DFT results

RhTh₂I₂ in C2/m, #12 | r2SCAN+rVV10 | states at Fermi level with spin-orbit coupling 0.61 per eV per atom
Mn₃Pd₁₂Au in P4/mmm, #123 | r²SCAN | states at Fermi level with spin-orbit coupling 0.88 per eV per atom
NiZrTe2 in Cmce | r2SCAN+rVV10 | states at Fermi level with spin-orbit coupling 0.18 per eV per atom
MgIrAl in P6̄2m, #189 | r²SCAN | states at Fermi level with spin-orbit coupling 0.29 per eV per atom | cohesive energy with spin-orbit coupling 4.48 eV/atom
CaSn in Cmcm, #63 | r²SCAN | states at Fermi level with spin-orbit coupling 0.39 per eV per atom
HfAg2Zn9 in R-3m | r²SCAN | states at Fermi level with spin-orbit coupling 0.29 per eV per atom
TiV₂Ir in Ama2, #40 | r²SCAN | states at Fermi level with spin-orbit coupling 0.74 per eV per atom | cohesive energy with spin-orbit coupling 5.66 eV/atom
Sr₃Ag₄Au₄ in Immm, #71 | r²SCAN | states at Fermi level with spin-orbit coupling 0.32 per eV per atom
Ca₂As₂Te in I4/mmm, #139 | r2SCAN+rVV10 | states at Fermi level with spin-orbit coupling 0.27 per eV per atom
Ba₃CrSb₂O₉ in P3̄m1, #164 | r2SCAN+U | states at Fermi level with spin-orbit coupling 0.08 per eV per atom
Ti2BiSb in Pbcm | r²SCAN | states at Fermi level with spin-orbit coupling 0.66 per eV per atom
Ta₅Ga₁₃ in Cmmm, #65 | r²SCAN | states at Fermi level with spin-orbit coupling 0.24 per eV per atom
Ta₄CuGe in P4/mcc, #124 | r²SCAN | states at Fermi level with spin-orbit coupling 0.80 per eV per atom
Nb₄SnC₂Te in P6̄m2, #187 | r²SCAN | states at Fermi level with spin-orbit coupling 0.50 per eV per atom
Sr2AgSn3 in Pmm2 | r²SCAN | states at Fermi level with spin-orbit coupling 0.34 per eV per atom
Ti₂SbTe₂ in R3̄m, #166 | r2SCAN+rVV10 | states at Fermi level with spin-orbit coupling 0.62 per eV per atom
PaCoAu in Cmcm, #63 | r²SCAN | states at Fermi level with spin-orbit coupling 0.76 per eV per atom
ScHf₃Ga₁₂ in P4mm, #99 | r²SCAN | states at Fermi level with spin-orbit coupling 0.21 per eV per atom
Ni₂Au₂In in Imma, #74 | r²SCAN | states at Fermi level with spin-orbit coupling 0.48 per eV per atom
CaLa2PtAl3Ge2 in Amm2 | r²SCAN | states at Fermi level with spin-orbit coupling 0.45 per eV per atom
Bi2HfF11 in Ibam | r²SCAN | states at Fermi level with spin-orbit coupling 0.22 per eV per atom
Pt₂SnBi in Pmmn, #59 | r²SCAN | states at Fermi level with spin-orbit coupling 0.41 per eV per atom
SrZn₂SnSi in I4mm, #107 | r²SCAN | states at Fermi level with spin-orbit coupling 0.18 per eV per atom
La₆SbSe₃S₂ in C2/m, #12 | r2SCAN+rVV10 | states at Fermi level with spin-orbit coupling 0.53 per eV per atom
Mg₅Al₂Sb₆ in Pbam, #55 | r2SCAN+rVV10 | states at Fermi level with spin-orbit coupling 0.08 per eV per atom
Nb₂PtZn₃ in P6₃/mmc, #194 | r²SCAN | states at Fermi level with spin-orbit coupling 0.60 per eV per atom | cohesive energy with spin-orbit coupling 4.08 eV/atom
La₈CoAu₂ in C2/m, #12 | r²SCAN | states at Fermi level with spin-orbit coupling 0.92 per eV per atom
Fe3InSn5 in P6/mmm | r²SCAN | states at Fermi level with spin-orbit coupling 0.39 per eV per atom
Fe₂Pd₂Au in C2/m, #12 | r²SCAN | states at Fermi level with spin-orbit coupling 0.50 per eV per atom
Ag₄Au₈Sb in Pmm2, #25 | r²SCAN | states at Fermi level with spin-orbit coupling 0.29 per eV per atom
Cs₃NaPb₂F₉ in P3̄m1, #164 | r²SCAN | states at Fermi level with spin-orbit coupling 0.23 per eV per atom
Zr3Zn4Sn2 in C2/m | r²SCAN | states at Fermi level with spin-orbit coupling 0.19 per eV per atom